Within PW91, zinc-blende SiGe (space group F-43m) is found to have a ΔE relative to P3m1 of 0.05 meV per atom. 4H-SiC (space group P63mc) (started as P63mc (form 2)) was studied in PBE (remark: doubtful: it includes the strain energy of another functional's geometry), where its ΔE relative to P3m1 equals -0.19 meV per atom. Zn$_{2}$SSe (space group P$\bar{4}$m2) was studied in r2SCAN, where its ΔE relative to P3m1 equals -3.95 meV per atom. Cd$_{2}$SeTe (space group R3m) was studied in LDA (remark: doubtful: it includes the strain energy of another functional's geometry), where its ΔE relative to P3m1 equals -2.87 meV per atom. zinc(II) sulfide (space group P6$_{3}$/mmc) was studied in r2SCAN (remark: doubtful: it includes the strain energy of another functional's geometry), where its ΔE relative to P3m1 equals 319.1 meV per atom. Within PBE, NaSbTe$_{2}$ (space group P4/mmm) (remark: doubtful: it includes the strain energy of another functional's geometry) is found to have a ΔE relative to P3m1 of -6.10 meV per atom. Within PBEsol, CuPt-ordered InGaAs$_{2}$ is found to have a ΔE relative to P3m1 of -9.83 meV per atom. In$_{2}$PAs (space group P$\bar{4}$m2) was studied in LAK, where its ΔE relative to P3m1 equals -9.87 meV per atom. ZnSnS3 (space group P3m1) (started as Cm) was studied in PET-OMat-S+D3(BJ) (machine-learned potential), where its ΔE relative to P3m1 equals 0.00 meV per atom. Within MS2, SiSn (space group Fm$\bar{3}$m) (remark: doubtful: it includes the strain energy of another functional's geometry) is found to have a ΔE relative to P3m1 of 250.5 meV per atom. InScN$_{2}$ (space group Pna2$_{1}$) was studied in PBEsol, where its ΔE relative to P3m1 equals 0.05 meV per atom. Within MACE-MPA-0 (machine-learned potential), LiSbS$_{2}$ (space group I4$_{1}$/amd) is found to have a ΔE relative to P3m1 of -89.36 meV per atom.